Calculated properties

Calculations on vacancies created by randomly removing Pd atoms in intermetallic PdAl in P2₁3 (6.2 per 100 lattice sites, or 12% of the Pd sites) with GGA-PBEsol yield a typical distance from Pd to the nearest Pd of 2.95 Å, a typical distance from Pd to the nearest Al of 2.53 Å and a typical distance from Al to the nearest Al of 2.94 Å.